First-principles data

Li2Cu3Al in P-3m1, element: H
functional: r2SCAN meta-GGA
mean binding energy of H in the voids: 0.34 eV per atom
swelling on filling with H: 13.2 %
H atoms taken up per formula unit: 2
energy above rivals once filled with H: 164 meV per atom

PrZn in Pm-3m, element: H
functional: r2SCAN meta-GGA
remark: 4f levels left out
mean binding energy of H in the voids: 0.54 eV per atom
swelling on filling with H: 13.7 %
H atoms taken up per formula unit: 3
energy above rivals once filled with H: 80 meV per atom

Hf2MnIr in P4/mmm, element: H
functional: r2SCAN meta-GGA
mean binding energy of H in the voids: 0.26 eV per atom
swelling on filling with H: 3.1 %
energy above rivals once filled with H: 119 meV per atom
size of the change of volume for each H atom added: 2.1 Å³
mean binding energy of the H that fills it: 0.26 eV

cubic MgNi<sub>4</sub>In in F-43m, element: H
functional: DFT (PBE)
mean binding energy of H in the voids: 0.09 eV per atom
swelling on filling with H: 6.6 %
H atoms taken up per formula unit: 1
energy above rivals once filled with H: 14 meV per atom
volume that each H atom adds: 5.3 Å³